Computed values

crystal, case, theory, average effective coordination number of O, mean interatomic distance from O to its bonded neighbors [angstrom]
polar Pca2₁ phase of Hf0.5Zr0.5O2 with 6.25 cat.% Mg and compensating vacancies on 3.12% of O sites, "Hf15Zr15Mg2O62 SQS supercell, one configuration, matched to the polar phase's (111) plane at 0% biaxial strain, own lowest-energy orientation", r²SCAN+rVV10, 3.4, 2.129
polar Pca2₁ phase of Hf0.5Zr0.5O2 with 3.12 cat.% Mg and compensating vacancies on 1.56% of O sites, "Zr16Hf15MgO63 SQS supercell, one configuration, matched to the polar phase's (001) plane at +1% biaxial strain, own lowest-energy orientation", r²SCAN+rVV10, 3.4, 2.137